Within rev-vdW-DF2, rhombohedral ZnCdOF$_{2}$ (R3m) is found to have a calculated density of 5.50 g/cm3 and an energy above the lowest-energy combination of other phases of 163 meV/atom.
Within linear response in PBEsol, YO (Fm-3m) is found to have an electron-phonon coupling constant of 1.04.
Within DFT (r2SCAN), InTa2Se4 (Imm2) is found to have a net spin moment of 0.0 Bohr magnetons per atom.
Within isotropic Eliashberg theory in PBEsol, orthorhombic ordered SrSn$_{0.25}$Si$_{0.75}$ (Pmm2) is found to have a superconducting transition temperature from isotropic Eliashberg theory of 0.0 K.
Within DFT (r2SCAN), tetragonal Nb$_{3}$Ba$_{2}$RbO$_{10}$ (P4/mmm) is found to have a static ε$_{r}$ of 100.
tetragonal Na$_{2}$K$_{4}$O (I4/mmm) was studied in hybrid DFT (HSE06), where its calculated band gap equals 0.0 eV.
Within DFT (r2SCAN), orthorhombic HgCu$_{2}$S$_{3}$ (Imm2) is found to have an atomic volume of 20 Å³ per atom.
Within DFT (PBEsol), CaAuZnP2 (P3m1) is found to have a formation energy of -0.6 eV atom⁻¹.